Computed values

At the r2SCAN+U level, inverse trirutile Cr2WO6 shows a formation enthalpy of -2.3 eV per atom.
According to r2SCAN, the (10-11) surface of TiReSi (P-62m) has a surface energy γ of 2.9 J/m2.
According to r2SCAN, SrIrF6 (R-3) (remark: the magnetic order is undecided) has a site magnetic moment (max.) of 0.52 μ_B, a magnetisation μ0M of 0.09 T and a ferromagnetic stabilization energy relative to the lowest competing magnetic order of 0.0 meV per magnetic atom.
According to r2SCAN, Fe3Pd4Cu(112) surface (P4/mmm) has a surface energy γ of 1.7 J/m2.
At the r2SCAN+U level, quadruple perovskite YMn3Al4O12 shows a magnetization M of 0.0 μB per atom.
At the r2SCAN level, the (010) surface of Zr2ZnC (Cmcm) shows an electron work function of 4.6 eV.
According to r2SCAN+U, Y3VO6 (R-3) has a formation enthalpy of -3.6 eV per atom.
According to AFQMC on cohesion (against r2SCAN), chalcopyrite-type BeSiP2 has an auxiliary-field quantum Monte Carlo correction to the cohesive energy of 0.04 eV per atom.
According to r2SCAN, Eu2CoRu3Ge4 (P-4m2) has an incompressibility of 104 GPa.
At the r2SCAN level, Sr4Ru2O9 (P321) shows a theoretical band gap Eg of 1.4 eV.
At the r2SCAN+rVV10 level, SrYSi4N7 (P63mc) shows a G of 113 GPa and a Young's modulus (Y) of 283 GPa.
According to r2SCAN+rVV10, RbBS2 (R-3c) has a theoretical band gap Eg of 3.1 eV.